TaAgCu in P4/nmm by AM05 => density of states within about 0.2 eV of the Fermi level 0.426 states/eV per atom
Cd2GeSiAs4 in I-42m, on the lattice of Cd2SnSiAs4 by DFT (PBEsol) => density of states within about 0.2 eV of the Fermi level 0.220 states/eV per atom
LaFeGa₃ in I4mm by r2SCAN meta-GGA => density of states within about 0.2 eV of the Fermi level 0.469 states/eV per atom, spin polarisation near the Fermi level -35.11 %, largest spin moment on one atom 2.712 μB
B₂Al₂NP₃ in P3m1, -1% uniaxial deformation along [11-20] by r2SCAN meta-GGA => density of states within about 0.2 eV of the Fermi level 0.056 states/eV per atom, energy relative to the unstrained cell 1.156 meV/atom, uniaxial stress, positive in tension -2.520 GPa
Mg2Ir2Ga3 in C2/m, -1.2% biaxial strain in the (001) plane by r2SCAN meta-GGA => density of states within about 0.2 eV of the Fermi level 0.342 states/eV per atom, mean in-plane stress, positive in tension -1.800 GPa
Sr₂Au₆Sn in Fm-3m by r2SCAN meta-GGA => density of states within about 0.2 eV of the Fermi level 0.348 states/eV per atom
Mo₃Ru₃AgAl in Pmm2, +4.5% shear, axes [010] and [001] by SOGGA => density of states within about 0.2 eV of the Fermi level 0.947 states/eV per atom, energy relative to the unstrained cell 5.047 meV/atom, shear stress 2.442 GPa
Ga4N2PAs in Cm by DFT-LDA => density of states within about 0.2 eV of the Fermi level 0.105 states/eV per atom
AgCu₂ in Cmcm, +3% shear, axes [100] and [010] by DFT (PBEsol) => density of states within about 0.2 eV of the Fermi level 0.307 states/eV per atom, energy relative to the unstrained cell 2.510 meV/atom, shear stress 2.012 GPa
LuRu₂GaC in Cmcm by GAM => density of states within about 0.2 eV of the Fermi level 0.473 states/eV per atom
Sc₂CoGaGe in C2/m, -1.5% uniaxial deformation along [100] by r2SCAN meta-GGA => density of states within about 0.2 eV of the Fermi level 0.581 states/eV per atom, energy relative to the unstrained cell 1.831 meV/atom, uniaxial stress, positive in tension -2.313 GPa
LaPtSi₂ in Cmcm by HSE12s => density of states within about 0.2 eV of the Fermi level 0.345 states/eV per atom